DFT results

rhombohedral VTa4 [R-3m, rhombohedral] | HSE | density of states within about 0.2 eV of the Fermi energy: 1.141 states/eV per atom
tetragonal Ti3Zn2Ga [P4/mmm, tetragonal] | GGA-PBEsol | resistivity ρ at 300 K: 24.3 uOhm cm